Simulation summary

With r²SCAN + a wind-force scattering model, we obtain for the In solute–vacancy exchange jump into a neighboring Ru site of Ru in P63/mmc, no. 194 (d = 2.7 Å, Δ(x, y, z) = (1, 1, 0) in fractional coordinates) (remark: this method missed its lab check; its sign is often wrong in transition metals) an electron-wind coefficient K = Z*_wind ρ for current along the jump (negative for a push along the electron flow) of 57 μΩ·cm.

With LAK + a wind-force scattering model, we obtain for the jump of one solute Rh atom into a neighboring Mo vacancy in Mo in Im-3m (2.73 Å jump with fractional vector 0.5, 0.5, 0.5) (remark: the same calculation in r2SCAN missed its lab check; its sign is often wrong in transition metals) an electron-wind coefficient K = Z*_wind ρ for current along the jump (negative for a push along the electron flow) of -247 μΩ·cm.

Calculations on the vacancy-mediated Al self-diffusion jump in IrAl in Pm-3m, no. 221 (d = 2.99 Å, Δ(x, y, z) = (1, 0, 0) in fractional coordinates) with RPBE + a wind-force scattering model (remark: the same calculation in r2SCAN missed its lab check; the scattering model may not suit this case; the calculated sign isn't robust; its sign is often wrong in transition metals) yield an electron-wind coefficient K = Z*_wind ρ for current along the jump (negative for a push along the electron flow) of 1 μΩ·cm.

Calculations on the vacancy-mediated Pd self-diffusion jump in Pd2Si in P-62m, no. 189 (migration path starting at Pd on 3f and ending at Pd on 3g, path vector 0.26a + 0.39b + 0.5c, length 2.85 Å) with r²SCAN + a wind-force scattering model (remark: this method missed its lab check; the crystal distorts easily, so it may depend on the cell; may depend on the cell's size; another atom leaves its site on the way; its sign is often wrong in transition metals) yield an electron-wind coefficient K = Z*_wind ρ for current along the jump (negative for a push along the electron flow) of -71 μΩ·cm, a wind effective valence multiplied by resistivity, K, for current flow parallel to c (negative sign for a wind force along the electron flow) of 81 μΩ·cm and an electron-wind coefficient K, wind effective charge times resistivity, for current perpendicular to c (negative for a force along the electron flow) of -164 μΩ·cm.

Calculations on the Ru solute–vacancy exchange jump into a neighboring Au site of Au in Fm-3m, no. 225 (d = 2.92 Å, Δ(x, y, z) = (0, 0.5, 0.5) in fractional coordinates) with RPBE + a wind-force scattering model (remark: the same calculation in r2SCAN missed its lab check; the functionals differ widely; not relaxed in its magnetic state; may depend on the cell's size) yield an electron-wind coefficient K = Z*_wind ρ for current along the jump (negative for a push along the electron flow) of -518 μΩ·cm.

With PBEsol + a wind-force scattering model, we obtain for the jump of one solute Ga atom into a neighboring Al vacancy in Al in Fm-3m (2.83 Å jump with fractional vector 0, 0.5, 0.5) (remark: the same calculation in r2SCAN missed its lab check) an electron-wind coefficient K = Z*_wind ρ for current along the jump (negative for a push along the electron flow) of -145 μΩ·cm.

With RPBE + a wind-force scattering model, we obtain for the Hf solute–vacancy exchange jump into a neighboring Ta site of Ta in Im-3m, no. 229 (d = 2.86 Å, Δ(x, y, z) = (0.5, 0.5, 0.5) in fractional coordinates) (remark: the same calculation in r2SCAN missed its lab check; its sign is often wrong in transition metals) an electron-wind coefficient K = Z*_wind ρ for current along the jump (negative for a push along the electron flow) of 66 μΩ·cm.

With LAK + a wind-force scattering model, we obtain for the jump of one host Si atom into a neighboring Si vacancy in Ru2Si in Pnma (3.47 Å jump with fractional vector -0.5, 0, -0.3) (remark: the same calculation in r2SCAN missed its lab check; its sign is often wrong in transition metals) an electron-wind coefficient K = Z*_wind ρ for current along the jump (negative for a push along the electron flow) of 129 μΩ·cm.